{"compound": "Sr₃Pd₂P₃", "space_group": "Cmcm", "method": "DFT-r2SCAN", "unscreened intraband plasma energy [eV]": 2.45, "lowest principal unscreened plasma frequency [eV]": 1.07, "lowest-energy plasmon [eV]": 14.19, "αs (opaque sample) [%]": 64, "visible transmittance T_vis at a film thickness of 10 nm [%]": 43, "width of the photon-energy range with hyperbolic dispersion [eV]": 0.67}